Simulation summary

monoclinic TaCrMg2N4 (space group P2/m, monoclinic), ε_[100] = -1.5%, uniaxial
functional: SevenNet-0 (machine-learned potential)
V/N: 10.3 Å³/atom

orthorhombic Co4Ir3 (space group Immm, orthorhombic), under 9 GPa
functional: r²SCAN
N(E) within ~0.2 eV of EF: 1.237 states/eV per atom
degree of spin polarisation around EF: -23.07 %
maximum local spin moment: 1.960 μ_B

hexagonal ordered Sn0.5Ge0.5 (space group P63/mmc, hexagonal)
functional: PET-OMAD-S (machine-learned potential)
heat of formation: 0.15 eV atom⁻¹

Cd2GeSe4 (space group Aem2)
functional: GGA-PBEsol
remark: doubtful: it relaxed to a cell whose proportions differ from the given one's by over 8%
N(E) within ~0.4 eV of EF: 0.097 states/eV per atom
total energy with respect to the I-42m-ordered phase: 49.13 meV/atom

Pd3Ag2Bi (space group Cmmm), on the lattice of Pd3Ag2Sn
functional: r²SCAN
avg. NN distance rNN: 2.753 Å
average distance from the Bi site to its 12 nearest neighbors: 2.887 Å

tetragonal ordered Hf0.5Ti0.5S2 (space group I-4, tetragonal)
functional: GW (G0W0 from PBE)
calculated minimum direct band gap: 3.380 eV

ScAuGa (space group P-6m2)
functional: OFR2
N(E) within ~0.2 eV of EF: 0.579 states/eV per atom
Fermi velocity averaged over the Fermi surface: 4.786 10⁵ m/s

YTi2Ru3 (space group P4/mmm)
functional: MACE-MPA-0 (machine-learned potential)
elastic stiffness coefficient c44: 46.32 GPa
Voigt-Reuss-Hill Poisson ratio ν_VRH: 0.319
isotropic aggregate VP: 5.546 km/s
shear sound speed (polycrystalline): 2.858 km/s
Debye temperature from elastic wave velocities: 375.4 K